Computed values

Compound  Case  Theory  Remark  Result
a-HfO2 with a surface OH coverage of 6.7 per nm²  reaction O-H* + Y(MeCp)3 → O-Y(MeCp)2* + MeCpH (Y(MeCp)3 = tris(methylcyclopentadienyl)yttrium) at a full inhibitor layer of (dimethylamino)trimethylsilane (bound by SiMe3(NMe2) + H* → SiC3H9* + C2H7N; 2.5 per nm²), 1.19 nm² periodic slab, gas held at 10 Pa  transition-state theory on optB88-vdW//r2SCAN+rVV10  not checked against measurements; a surface atom is drawn up, over an unknown barrier; an unconfirmed saddle; one patch of a glass that a learned potential made; with estimated vibrations  log₁₀ of the net reaction rate per surface site (s⁻¹) at 150 °C, side reactions ignored -16.6; log₁₀ of the net reaction rate per surface site (s⁻¹) at 250 °C, side reactions ignored -14.0; log₁₀ of the net reaction rate per surface site (s⁻¹) at 350 °C, side reactions ignored -12.3
clean Cu(111)  reaction [C6H6N]* + NiCp2 → C5H5* + [C6H6N]Ni(C5H5) (NiCp2 = bis(cyclopentadienyl)nickel) at a full inhibitor layer of aniline (bound by aniline → C6H6N* + ½ H2; 5.4 per nm²), less one molecule per cell,, 1.48 nm² periodic slab, gas held at 10 Pa  transition-state theory on r2SCAN+rVV10  not checked against measurements; a higher saddle may lie on the way; a lower path may exist; an inhibitor lifts off the surface, over an unknown barrier; from a constrained structure, not a true saddle; with estimated vibrations  log₁₀ of the net reaction rate per surface site (s⁻¹) at 150 °C, side reactions ignored -31.1; log₁₀ of the net reaction rate per surface site (s⁻¹) at 250 °C, side reactions ignored -25.1; log₁₀ of the net reaction rate per surface site (s⁻¹) at 350 °C, side reactions ignored -21.0
clean W(110)  reaction AlEt3 → C6H14Al* + H* (by C-H scission; AlEt3 = triethylaluminium) at a full inhibitor layer of butanethiol (bound by BuSH → C4H9S* + ½ H2; 6.1 per nm²), less one molecule per cell,, 1.48 nm² periodic slab, gas held at 10 Pa  transition-state theory on optB88-vdW//r2SCAN+rVV10  not checked against measurements; assumes that the H is carried off; from a constrained structure, not a true saddle; its electronic state is in doubt; the inhibitors move aside, over an unknown barrier; the reference layer relaxed to a lower form; the top may be a constrained point on the way into the layer; with estimated vibrations  log₁₀ of the net reaction rate per surface site (s⁻¹) at 150 °C, side reactions ignored -11.6; log₁₀ of the net reaction rate per surface site (s⁻¹) at 250 °C, side reactions ignored -10.0; log₁₀ of the net reaction rate per surface site (s⁻¹) at 350 °C, side reactions ignored -8.9
(101) surface of α-cristobalite SiO2 with an areal chlorine density of 4.9 nm⁻²  reaction MoOCl4 → MoOCl4* (with its Mo=O added across a bond of the surface's Si, which opens), 1.63 nm² periodic slab, gas held at 10 Pa  transition-state theory on optB88-vdW//r2SCAN+rVV10  r2SCAN+rVV10 missed its lab check on sticking probabilities; the product can fall back, so it assumes a further step that takes 1 s; with estimated vibrations  log₁₀ of the net reaction rate per surface site (s⁻¹) at 150 °C, side reactions ignored -31.0; log₁₀ of the net reaction rate per surface site (s⁻¹) at 250 °C, side reactions ignored -27.7; log₁₀ of the net reaction rate per surface site (s⁻¹) at 350 °C, side reactions ignored -25.4; log₁₀ of the net reaction rate per surface site (s⁻¹) at 450 °C, side reactions ignored -23.8
clean Ru(0001)  reaction Ru(tmm)(CO)3 → Ru(tmm)(CO)2* + CO* (Ru(tmm)(CO)3 = tricarbonyl(trimethylenemethane)ruthenium) at a full inhibitor layer of 1-hexene (bound by BuCHCH2 → C6H11* + ½ H2; 4.4 per nm²), 1.57 nm² periodic slab, gas held at 10 Pa  transition-state theory on optB88-vdW//r2SCAN+rVV10  not checked against measurements; an unconfirmed saddle; the inhibitors move aside, over an unknown barrier; the product can fall back, so it assumes a further step that takes 1 s; the top may be a constrained point on the way into the layer; with estimated vibrations  log₁₀ of the net reaction rate per surface site (s⁻¹) at 150 °C, side reactions ignored -14.0; log₁₀ of the net reaction rate per surface site (s⁻¹) at 250 °C, side reactions ignored -14.0; log₁₀ of the net reaction rate per surface site (s⁻¹) at 350 °C, side reactions ignored -14.1
clean TiN(100) surface  reaction C12H28NSi* + H2 → SiMe2(nOct)(NMe2) + H* at a full inhibitor layer of (dimethylamino)dimethyl(octyl)silane (bound by SiMe2(nOct)(NMe2) → SiC12H28N* + ½ H2; 1.1 per nm²), 1.78 nm² periodic slab, gas held at 10 Pa  transition-state theory on rev-vdW-DF2//r2SCAN+rVV10  r2SCAN+rVV10 missed its lab check on layers' densities and losses; crowded by its periodic images; the reference surface relaxed to a lower form  log₁₀ of the net reaction rate per surface site (s⁻¹) at 150 °C, side reactions ignored -8.0; log₁₀ of the net reaction rate per surface site (s⁻¹) at 250 °C, side reactions ignored -4.8; log₁₀ of the net reaction rate per surface site (s⁻¹) at 350 °C, side reactions ignored -3.5; log₁₀ of the net reaction rate per surface site (s⁻¹) at 450 °C, side reactions ignored -2.7